Calculations on the (100) surface plane of orthorhombic Pd6CuAl2 (No. 69) (8.0 Å thick layer) with r2SCAN yield a surface energy σ of 1.64 J/m2.

Calculations on the (110) surface plane of tetragonal Ti2MoSb (No. 123) (7.2 Å thick layer) with r2SCAN+SOC yield a surface energy σ of 1.37 J/m2.

Calculations on the (010) surface of Ba4Bi2S (C2/m) (9.6 Å film) with r2SCAN+SOC (remark: doubtful: it includes the strain energy of another functional's geometry) yield a surface energy σ of 0.57 J/m2.

Calculations on the (110) surface plane of B1 indium arsenide (4.0 Å thick layer) with PBEsol yield a surface energy σ of 0.53 J/m2. Experiment gives InAs (F-43m) a surface energy of 0.43 J/m² (single crystal, (110) face, indentation).